Calculated properties

1. alpha-gallium nitride, aluminum substitutional on gallium complexed with a zinc substitutional on gallium (Al_Ga–Zn_Ga), charge 0, spin 1/2, about C1 symmetry, nucleus: Ga with 4 N at 1.93 to 1.96 Å, 1.95 Å from the atom with the most spin, the 3rd highest in isotropic coupling's size of 3 such: DD-PBE0 on HSE06 geometries e²qQ/h for ⁶⁹Ga 12.7 MHz, net unpaired spin inside the atomic Voronoi polyhedron -0.004 electrons
2. uncovered (111) face of rhodium, band of the umbrella of CH3 bonded to O (one mode per cell) at the reacting site before the step OMe* → O* + CH3* (earlier: OMe is adsorbed alone), 1.0 nm² cell: r²SCAN+rVV10 (remark: not checked against measurements) IR band intensity per simulation cell (electric field along the surface normal) 0.1 km/mol
3. amorphous SiO2 with 4.1 × 10¹⁴ OH groups/cm², reaction (O)2Al(OiPr)* + H2O → (O)2Al(OH)* + iPrOH (co-reactant's ligand exchange; following O-H* + AlMe2(OiPr) → O-AlMe(OiPr)* + CH4 and then O-H* + O-AlMe(OiPr)* → (O)2Al(OiPr)* + CH4; the grafted Al is bonded to two O, one OH and one Si of the surface), 1.45 nm² cell: r²SCAN+rVV10 (remark: one patch of a glass that a learned potential made) zero-point vibrational energy (ZPVE) correction to the barrier from the adsorbed state -0.08 eV, ΔZPE‡ relative to the separated reactants 0.01 eV, zero-point contribution to the reaction energy, with reactants and products each at infinite separation 0.03 eV
4. atomic S on the Ta(110) surface, 1.6 S atoms/nm², most stable site: BEEF-vdW on rescaled rev-vdW-DF2 geometries (remark: the same calculation in rev-vdW-DF2 missed its lab check on pure metals) ΔE_ads for H2S(g) + * → S* + H2(g) (negative if exothermic) -3.34 eV
5. F-43m AlAs containing 6.8×10²⁰ cm⁻³ of Ge_As defects (3.12% of As sites), periodic array of neutral dopants, at the undoped r2SCAN lattice, no spin-orbit coupling: HSE06 on r²SCAN geometries (remark: not checked against measurements) εv − εF 0.102 eV, CBM position above EF 2.024 eV
6. amorphous GeS2 network, reaction S-S + H2 → S-H + H-S of one molecule with one S-S bond, at one 2.06 Å bond picked for a low transition state, for a low product and as typical, with the attacked S bonded to 1 S and 1 Ge, and the leaving S to 1 S and 1 Ge at an angle of 101° to the bond: r²SCAN+rVV10 (remark: barely checked against measurements; a learned potential made the glass; other bonds change too; probably about 0.2 eV too low, to judge by coupled cluster on molecules) energy of the transition state with respect to the separated reactants (free molecule and glass) 2.01 eV, activation energy Ea from the lowest-energy pre-reaction state at the bond 2.11 eV
7. Br-covered Si(111) at 11.7 Br atoms/nm², starting from the clean (2×2) reconstruction with adatoms and rest atoms, reaction HBr(g) → Br(surface) + 1/2 H2(g), 1.53 nm² cell: RPBE//r²SCAN+rVV10 (remark: r2SCAN+rVV10 missed its lab check on metals; a rebuilt layer, which a real surface needn't reach; this coverage is unstable against its neighbours, or a lower structure was missed) mean energy of reaction for building up this coverage from zero -0.78 eV
8. 4H-SiC [P63mc], Be on Si's site next to Mg on Si's site, 4H polytype, charge 0, spin 1, on the hexagonal site of Si and the hexagonal site of Si, about C1 symmetry, nucleus: Si with 4 C at 1.84 to 1.90 Å, 1.87 Å from the atom with the most spin: r²SCAN on HSE06 geometries (remark: may be spin-contaminated) net unpaired spin inside the atomic Voronoi polyhedron 0.002 electrons
9. freestanding (100)-oriented tetragonal Hf0.5Zr0.5O2 (P42/nmc) thin film with a thickness of 7 cation layers, indexed on a 3.6 × 3.6 × 5.2 Å cell, Hf and Zr in alternate planes, bare: r²SCAN+rVV10 (remark: not checked against measurements; it may have no barrier to the lower form; only metastable; the k-mesh can miss a band edge) χ (bulk CBM, two-surface average) 2.31 eV
10. β-gallium(III) oxide, chlorine substitutional on oxygen complexed with a zinc substitutional on gallium (Cl_O–Zn_Ga), in its lowest form at each charge: r²SCAN (remark: not checked against measurements) lowest principal elastic dipole moment at charge 0 (positive sign: defect expands the lattice) 10.6 eV, middle principal value of the elastic dipole tensor Pij at q = 0 (positive = expands the crystal) 13.4 eV, largest principal value of the elastic dipole tensor in charge state 0 (positive for lattice expansion) 14.1 eV
11. diamond-cubic germanium [Fd-3m], substitutional bismuth dopant complexed with a substitutional sulfur dopant (Bi_Ge–S_Ge), at the measured lattice, charge 0, spin 1/2, about Cs symmetry, nucleus: Ge with 4 Ge at 2.45 Å, 6.22 Å from the atom with the most spin: PBEsol on HSE06 geometries (remark: this charge is never the stable one; sensitive to the k-mesh) net unpaired spin inside the atomic Voronoi polyhedron 0.008 electrons
12. calcium-doped Hf0.5Zr0.5O2 in the polar Pca2_1 phase, Ca on 6.25% of cation sites with compensating V_O on 3.12% of O sites, clamped to the polar phase's (001) plane at 0% biaxial strain, in its own lowest orientation, one quasi-random Hf15Zr15Ca2O62 cell: r²SCAN+rVV10 Bader charge of Ca (average) 1.58 e, Bader charge of Hf (average) 2.72 e, Bader charge of Zr (average) 2.68 e, Bader charge of O (average) -1.36 e
13. zincblende zinc sulphide [F-43m], iridium substitutional on zinc (Ir_Zn): r²SCAN with HSE06 band edges (remark: spin-orbit coupling matters here, and is left out; less sure for a partly filled d or f shell; a charge may not be stable; the host's gap may be too narrow) (1-/2-) thermodynamic transition level above the valence band edge 3.30 eV, (1-/2-) thermodynamic transition level below the conduction band edge 0.07 eV
14. SiH4 adsorbate on a C54-type TiSi2(111) slab with Si termination and 1.7 preadsorbed C6H6 per nm², 1.82 nm² cell: optB88-vdW//rev-vdW-DF2 (remark: the same calculation in rev-vdW-DF2 missed its lab check on clean surfaces; a pose with a barely broken bond is lower; an adsorbed state may be short-lived) adsorption energy (negative values indicate binding) -0.33 eV
15. the reaction SiHCl* → SiH* + Cl* on Ni/Si-terminated NiSi(010) (axes b < a < c): rev-vdW-DF2 (remark: the saddle is mainly another motion than the bond's breaking) r(Si···Cl) of the scissile bond in the transition structure 2.11 Å, imaginary frequency of the transition state (magnitude, rigid slab) 96 cm⁻¹, net atomic Bader charges summed over the adsorbate in the transition state -0.06 e, zero-point energy contribution to the forward activation barrier -0.02 eV
16. α-PbO2-type TiO2 with 1 Lu for Ti and 1 F for O in 16 formula units, lowest arrangement found, stress-free: HSE06 on r²SCAN+rVV10 geometries (remark: the same calculation in r2SCAN+rVV10 missed its lab check; the rutile cell can't hold a distortion that may lower it; these methods wrongly put other TiO2 phases below rutile; the α-PbO2-type cell's phonons weren't tested) energy difference ΔE relative to the rutile structure -11.1 meV per formula unit